DFT results

transition-state theory on r2SCAN+rVV10 gives the reaction Ru(tmm)(CO)3 → Ru(tmm)(CO)2* + CO (Ru(tmm)(CO)3 = tricarbonyl(trimethylenemethane)ruthenium) on SiO2(101) (α-cristobalite, 4.9 Si-H/nm²) (in-plane cell area 1.63 nm², pressure of the gas 10 Pa) (remark: this method missed its lab check on sticking probabilities; a higher saddle may lie on the way) a log10 of the net rate per site in s⁻¹, ignoring competing reactions (150 °C) of -17.4, a log10 of the net rate per site in s⁻¹, ignoring competing reactions (250 °C) of -14.0, a log10 of the net rate per site in s⁻¹, ignoring competing reactions (350 °C) of -11.6 and a log10 of the net rate per site in s⁻¹, ignoring competing reactions (450 °C) of -9.8. transition-state theory on r2SCAN+rVV10 predicts that the reaction BuSH → SBu* + H* (by S-H scission; BuSH = butanethiol) on H/Ru(0001) (θ = 1 ML, fcc hollows) (in-plane cell area 1.01 nm², pressure of the gas 10 Pa) (remark: this method missed its lab check on sticking probabilities; assumes that the H is carried off) has a log10 of the net rate per site in s⁻¹, ignoring competing reactions (150 °C) of -4.2, a log10 of the net rate per site in s⁻¹, ignoring competing reactions (250 °C) of -3.5, a log10 of the net rate per site in s⁻¹, ignoring competing reactions (350 °C) of -3.1 and a log10 of the net rate per site in s⁻¹, ignoring competing reactions (450 °C) of -2.7. transition-state theory on HSE06-D3(BJ)//r2SCAN+rVV10 gives the reaction Ru(chd)(CO)2* + H2 → Ru(chd)(CO)2(H2) (which leaves the surface) on amorphous Si3N4 with 4.3 NH2 and 4.3 NH per nm², carrying the product of Ru(chd)(CO)3 → Ru(chd)(CO)2* + CO (in-plane cell area 1.16 nm², pressure of the gas 10 Pa) (remark: not checked against measurements; its edge-sharing tetrahedra may be unusually reactive; one patch of a glass that a learned potential made; the slab has a lower form) a log10 of the net rate per site in s⁻¹, ignoring competing reactions (150 °C) of -4.4, a log10 of the net rate per site in s⁻¹, ignoring competing reactions (250 °C) of -2.8, a log10 of the net rate per site in s⁻¹, ignoring competing reactions (350 °C) of -1.6 and a log10 of the net rate per site in s⁻¹, ignoring competing reactions (450 °C) of -0.8. transition-state theory on optB88-vdW//r2SCAN+rVV10 gives the reaction MoO2Cl2 → MoO2Cl* + Cl* at a full inhibitor layer of trimethoxy(propyl)silane (bound by Si(nPr)(OMe)3 + H* → SiC5H13O2* + CH4O; 2.5 per nm²) on amorphous HfO2 with 6.7 OH/nm² (in-plane cell area 1.19 nm², pressure of the gas 10 Pa) (remark: not checked against measurements; from a constrained structure, not a true saddle; in the adsorbed product the ligand only bridges to the surface; one patch of a glass that a learned potential made; the product can fall back, so it assumes a further step that takes 1 s; the top may be a constrained point on the way into the layer; with estimated vibrations) a log10 of the net rate per site in s⁻¹, ignoring competing reactions (250 °C) of -3.7, a log10 of the net rate per site in s⁻¹, ignoring competing reactions (400 °C) of -5.9 and a log10 of the net rate per site in s⁻¹, ignoring competing reactions (550 °C) of -7.3. transition-state theory on r2SCAN+rVV10 gives the reaction O-H* + MoCl5 → O-MoCl4* + HCl at a full inhibitor layer of acetic acid (bound by AcOH + OH* → C2H3O2* + H2O; 5.4 per nm²), less one molecule per cell, on amorphous Al2O3 with 7.2 OH/nm² (in-plane cell area 1.11 nm², pressure of the gas 10 Pa) (remark: not checked against measurements; a surface atom is drawn up, over an unknown barrier; from a constrained structure, not a true saddle; one patch of a glass that a learned potential made; the reference layer relaxed to a lower form; the slab has a lower form; the top may be a constrained point on the way into the layer; with estimated vibrations) a log10 of the net rate per site in s⁻¹, ignoring competing reactions (250 °C) of -14.0, a log10 of the net rate per site in s⁻¹, ignoring competing reactions (400 °C) of -11.4 and a log10 of the net rate per site in s⁻¹, ignoring competing reactions (550 °C) of -9.8. transition-state theory on r2SCAN+rVV10 predicts that the reaction MoCl5 → MoCl4* + Cl* at a full inhibitor layer of pyrrole (bound by pyrrole → C4H4N* + ½ H2; 4.7 per nm²), less one molecule per cell, on W (110), bare (in-plane cell area 1.48 nm², pressure of the gas 10 Pa) (remark: not checked against measurements; from a constrained structure, not a true saddle; the product can fall back, so it assumes a further step that takes 1 s; with estimated vibrations) has a log10 of the net rate per site in s⁻¹, ignoring competing reactions (250 °C) of 4.1, a log10 of the net rate per site in s⁻¹, ignoring competing reactions (400 °C) of 3.8 and a log10 of the net rate per site in s⁻¹, ignoring competing reactions (550 °C) of 0.9.